Calculated properties

| crystal | case | method | remark | electronic energy of the entrance-channel complex relative to the separated-reactant asymptote [kJ mol⁻¹] | ΔE_elec of TS1 (Si–O formation, 2 H transfers) vs. separated reactants [kJ mol⁻¹] | ΔEel (separated reactants → INT1 adduct) [kJ mol⁻¹] | ΔE(TS2, H transfer) relative to separated reactants [kJ mol⁻¹] | electronic energy of the second intermediate (adduct) relative to the isolated reactants [kJ mol⁻¹] | ΔE(TS3, Si–N cleavage) relative to isolated reactants [kJ mol⁻¹] |
|---|---|---|---|---|---|---|---|---|---|
| neutral aqueous hydrolysis of the Si–N linkage in a Si(NHSiH3)(OSiH3)(OH)-NHSiH3 cluster representing silicon oxynitride | associative pathway in pure water, 3 extra explicit H2O | ωB97M-V/SMD//B3LYP-D4 | this method missed its lab check | -34.4 | 17.8 | 12.6 | 13.0 | -42.4 | -37.0 |